First-principles data

- bare β-Si3N4(10-10) after 2 N → 3 O substitution at 0.8 nm⁻², recoil ejection of Si from the surface, outward kick perpendicular to the surface on the Si atom (3 Si-N plus 1 Si-O surface bonds, 2.20 Å below the top atom), 1.32 nm² supercell at 0 K, one trajectory after 22.26 eV recoil: r2SCAN molecular dynamics kinetic energy of the Si along the normal (at 39.12 fs) 4.63 eV, kinetic energy of the Si along the normal (at 49.34 fs) 3.10 eV, kinetic energy of the Si along the normal (at 59.2 fs) 2.21 eV, kinetic energy of the Si along the normal (at 74.84 fs) 1.57 eV, kinetic energy of the Si along the normal (at 89.36 fs) 1.28 eV, kinetic energy of the Si along the normal (at 107.17 fs) 1.05 eV